DFT results

hexagonal LaCeSi4 in #191; PBE; E_form -0.64 eV per atom
orthorhombic PdAsS in #62; r2SCAN; E_form -0.14 eV per atom
LaRhAlSi in Cmcm; r2SCAN; E_form -0.93 eV per atom
cubic PbHfO3; HSE06; E_form -2.52 eV per atom
rhombohedral Sr2Ga2Se in #166; r2SCAN+rVV10; E_form -1.30 eV per atom
monoclinic Nb2OCl7 in #8; r2SCAN+D4; E_form -1.76 eV per atom
Sr4Cu3Zn in P-6m2; r2SCAN; E_form -0.11 eV per atom
orthorhombic SrLaPt2Sb2 in #44; r2SCAN; E_form -1.20 eV per atom
Cd2OF2 in C2/c; rev-vdW-DF2; E_form -1.76 eV per atom
monoclinic LiYO2 in P21/c; HSE06; E_form -3.03 eV per atom
triclinic Hg3OI in #2; r2SCAN+rVV10; E_form -0.27 eV per atom
trigonal PbReO4I in #156; r2SCAN+rVV10; E_form -1.47 eV per atom
rhombohedral InZrSe2 in #166; r2SCAN+rVV10; E_form -1.10 eV per atom
rhombohedral Pd3Sn2Se2 in #166; PBEsol; E_form -0.43 eV per atom
tetragonal NaAgSe in #129; r2SCAN; E_form -0.75 eV per atom
monoclinic CsBrClF in #8; r2SCAN+rVV10; E_form -1.61 eV per atom